Calculated properties

formula  symmetry  system  theory  result
B20 RhSi  -  -  r2SCAN  magnetic moment 0.0 μB per atom
V5GaC2  Amm2  no spin  r2SCAN  density 6.19 g/cm³; cohesive energy 5.60 eV/atom; states at Fermi level 0.806 per eV per atom
elpasolite Cs2LiYCl6  Fm-3m  (111) surface  r²SCAN+rVV10  surface energy 0.3 J/m²
spinel MgRh2O4  Fd-3m  -  r2SCAN  bulk modulus 188 GPa
Sr3Mn2O7  I4/mmm  (001) surface  r2SCAN  surface energy 0.6 J/m²
Ba3Ta4O12  P-6m2  (10-11) surface  r2SCAN  surface energy 0.9 J/m²
Ca2Al3Si  P6/mmm  (20-21) surface  r2SCAN  surface energy 0.9 J/m²
SrWN3  C2/m  -  r2SCAN  volume 16 Å³ per atom